Computed values

| formula | symmetry | case | functional | result | observed |
|---|---|---|---|---|---|
| SrAl2S4 | I422 | ε_biax = -0.8% in the (110) plane | r2SCAN | lowest optical phonon at the zone centre (negative if imaginary) 63.19 cm⁻¹; mean electronic relative permittivity 4.252; long-wavelength refractive index (mean over directions) 2.062 | - |
| Mg2Si | Fm-3m | +1% biaxial strain in the (001) plane | r2SCAN | calculated smallest direct gap 2.373 eV | unstrained Mg2Si (antifluorite, Fm-3m): smallest direct gap = 2.27 eV (E0 transition at k = 0, tentative assignment, electroreflectance) |